{"compound": "CaCu₂O₄Zr (1 0 0) surface", "space_group": "Pbcm", "method": "DFT-r2SCAN", "surface energy σ [J m⁻²]": 0.8}
{"compound": "NbNi6As", "space_group": "Pm-3m", "system": "(110) surface, no spin", "method": "DFT-r2SCAN", "surface energy σ [J m⁻²]": 1.9}
{"compound": "Co₄Ge₆Mn₃ (1 1 0) surface", "space_group": "Cmm2", "method": "RPBE", "surface energy σ [J m⁻²]": 1.2}
{"compound": "Ga₂InTe₃ (0 0 1) surface", "space_group": "C2/m", "method": "r2SCAN+rVV10", "surface energy σ [J m⁻²]": 0.1}
{"compound": "AgCu3O4", "space_group": "Cmmm", "system": "(100) surface", "method": "DFT-r2SCAN", "surface energy σ [J m⁻²]": 0.8}
{"compound": "H₂InLaNi (0 1 0) surface", "space_group": "Amm2", "system": "no spin", "method": "DFT-r2SCAN", "surface energy σ [J m⁻²]": 0.9}
{"compound": "ordered W₀.₅Mo₀.₅ (1 3 1) surface", "space_group": "Cmmm", "method": "DFT-r2SCAN", "surface energy σ [J m⁻²]": 3.4}
{"compound": "Hg₄O₂₅Ta₄Ti₆ (0 1 0) surface", "space_group": "P2", "method": "r2SCAN+U", "surface energy σ [J m⁻²]": 0.7}
{"compound": "Cu₂Se₃Si (1 1 1) surface", "space_group": "Cc", "method": "r2SCAN+rVV10", "remark": "may be polar", "surface energy σ [J m⁻²]": 0.6}
{"compound": "O₃SrTh (01-12) surface", "space_group": "R3c", "method": "DFT-r2SCAN", "remark": "may be polar", "surface energy σ [J m⁻²]": 1.0}
{"compound": "spinel In₂MgO₄ (3 1 1) surface", "space_group": "Fd-3m", "method": "DFT-r2SCAN", "remark": "may be polar", "surface energy σ [J m⁻²]": 1.5}
{"compound": "As₆HgSi₃Zn₂ (1 1 0) surface", "space_group": "Pna2₁", "method": "DFT-r2SCAN", "surface energy σ [J m⁻²]": 0.6}
{"compound": "CNTa₂ (0 0 1) surface", "space_group": "I4₁/amd", "method": "DFT-r2SCAN", "surface energy σ [J m⁻²]": 1.5}
{"compound": "BaO₆V₂W (1 0 2) surface", "space_group": "Amm2", "method": "DFT-r2SCAN", "remark": "may be polar", "surface energy σ [J m⁻²]": 1.6}
{"compound": "CaMg4Te5", "space_group": "R-3m", "system": "(10-17) surface", "method": "r2SCAN+rVV10", "surface energy σ [J m⁻²]": 0.5}
{"compound": "ordered RhCd₀.₁₂₅Zn₀.₈₇₅Sb (1 1 0) surface", "space_group": "Fm-3m", "method": "r2SCAN+rVV10", "surface energy σ [J m⁻²]": 1.2}
{"compound": "Ge₃V₅ (10-12) surface", "space_group": "P6₃/mcm", "method": "DFT-r2SCAN", "surface energy σ [J m⁻²]": 1.7}
{"compound": "Be₄NiPd₃ (0 0 1) surface", "space_group": "P4/mmm", "system": "no spin", "method": "DFT-r2SCAN", "surface energy σ [J m⁻²]": 2.0}
{"compound": "Ga₆GdO₃₆Y₁₇ (0 1 1) surface", "space_group": "P1", "method": "DFT-r2SCAN", "surface energy σ [J m⁻²]": 1.1}
{"compound": "H₃LiO₆Sn₂ (0 1 0) surface", "space_group": "Cm", "method": "r2SCAN+rVV10", "surface energy σ [J m⁻²]": 1.8}
{"compound": "MgCd2BeS4", "space_group": "Pc", "system": "(011) surface", "method": "r2SCAN+rVV10", "surface energy σ [J m⁻²]": 0.6}
{"compound": "AgCuSe (1 1 1) surface", "space_group": "C2/m", "method": "DFT-r2SCAN", "remark": "perhaps lowered by a distortion", "surface energy σ [J m⁻²]": 0.3}
{"compound": "TiSi8N12", "space_group": "P21/m", "system": "(001) surface", "method": "DFT-r2SCAN", "remark": "perhaps lowered by a distortion", "surface energy σ [J m⁻²]": 2.5}
{"compound": "cubic pyrochlore Ca₂O₇Ta₂ (2 1 1) surface", "method": "r2SCAN+rVV10", "surface energy σ [J m⁻²]": 2.0}
{"compound": "NaTaTe₂ (10-13) surface", "space_group": "P6₃/mmc", "method": "DFT-r2SCAN", "surface energy σ [J m⁻²]": 0.4}
{"compound": "Au2AlO2", "space_group": "R-3m", "system": "(01-18) surface", "method": "DFT-r2SCAN", "surface energy σ [J m⁻²]": 1.2}
{"compound": "Au₈Ge₈LaSc₇ (01-11) surface", "space_group": "P3m1", "method": "DFT-r2SCAN", "surface energy σ [J m⁻²]": 1.2}
{"compound": "As₂Ca₂O₇ (0 1 1) surface", "space_group": "P2₁", "method": "DFT-r2SCAN", "surface energy σ [J m⁻²]": 0.8}
{"compound": "AlMo₂Tc₂Ti₂ (11-23) surface", "space_group": "R-3m", "method": "DFT-r2SCAN", "surface energy σ [J m⁻²]": 2.6}
{"compound": "Ge₅KY₄ (0 0 1) surface", "space_group": "Pmma", "method": "DFT-r2SCAN", "surface energy σ [J m⁻²]": 0.0}
{"compound": "Al₃MoO₆ (01-15) surface", "space_group": "R32", "method": "r2SCAN+U", "surface energy σ [J m⁻²]": 2.0}
{"compound": "As₅Ir₇Se₉Te₂ (1 1 0) surface", "space_group": "P1", "method": "r2SCAN+rVV10", "remark": "may be polar", "surface energy σ [J m⁻²]": 1.2}